Computed values

Within r²SCAN, hexagonal C4 Mo3 W1 in P-6m2 is found to have a net magnetic moment μ of 0.00 μB/atom. Within vdW-DF3-opt2, trigonal Bi1 I3 Pb1 Te1 in P3m1 is found to have a net magnetic moment μ of 0.00 μB/atom. rhombohedral NaMnCl3 (sodium manganese trichloride) in R-3 was studied in r2SCAN+U+rVV10 (remark: the magnetic order is undecided), where its net magnetic moment μ equals 0.00 μB/atom. Ba10V6O25 in P-6 was studied in r²SCAN, where its density ρ equals 4.61 g/cm^3, its energy relative to competing phases equals 22 meV per atom and its cohesive energy Ec equals 6.02 eV atom⁻¹. Within r2SCAN+rVV10, tetragonal Al1 Re1 Si1 in P4/nmm (remark: or more) is found to have a mh* along the heaviest direction of 50 m0. hexagonal B1 Be1 Zr1 in P6_3/mmc was studied in r2SCAN+rVV10, where its ΔEf equals -0.64 eV atom⁻¹. Within r²SCAN, LiCuBe in Imma is found to have a net magnetic moment μ of 0.00 μB/atom. Within r2SCAN+rVV10, trigonal As1 Br2 Hf1 Zr1 in P3m1 is found to have an average volume per atom of 24.3 Å^3/atom. monoclinic B1 F4 Hg1 in C2/m was studied in HSE06 (remark: without LO-TO splitting), where its highest Γ-point phonon frequency equals 1116 cm⁻¹. Within a calculation of effective masses (r2SCAN on HSE06+D3's structure, without spin-orbit coupling), MoSeS in P-6m2 is found to have a ⟨mh*⟩ of 1.19 m0, an electron density-of-states effective mass of 1.92 m0, a m*e along the lightest axis of 0.43 m0, an energy of the next band above the CBM at the same k-point, relative to the CBM of 1.00 eV, a m*_DOS,h of 2.68 m0 and a smallest principal effective mass of holes of 0.82 m0. monoclinic Au1 Br3 Rb1 in C2/m was studied in r2SCAN+rVV10, where its lowest zone-centre optical mode frequency equals 32 cm⁻¹, its highest phonon frequency at Γ with the non-analytical term correction equals 242 cm⁻¹ and its mean polar phonon frequency equals 53 cm⁻¹. Within r2SCAN+rVV10, TlLuSe2 in R-3m is found to have an εs of 21.3. Within HSE06, LiLuF4 in I4/mcm is found to have a theoretical energy gap of 9.52 eV. Measurements on LiLuF4 (scheelite, I41/a) find a band gap of 11.0 eV. Within HSE06, lithium niobate-type magnesium titanium trioxide is found to have a ΔEf of -3.07 eV atom⁻¹. Experimentally, MgTiO3 (R-3) has a formation enthalpy of -1576.2 kJ/mol. MgGeN2 in Pmc21 was studied in r2SCAN+rVV10, where its ΔEf equals -0.75 eV atom⁻¹. cubic Ca3 Cl6 P2 Sr3 in I2_13 was studied in HSE06, where its theoretical energy gap equals 2.64 eV.